Calculations on an In atom (bonded to 5 O; 3.94 Å from the defect) at interstitial H (charge +1; as a hydroxyl; nearest metals Ga at 2.4 Å, Ga at 2.6 Å, In at 2.7 Å, In at 2.8 Å and Ga at 2.9 Å) in a-InGaZnO4 (cooling rate 270 K/ps) with r²SCAN (remark: such values missed their lab check, which had only other elements; a learned potential made the glass) yield a ¹¹⁵In quadrupolar coupling constant C_Q of 364 MHz and a η_Q of 0.14.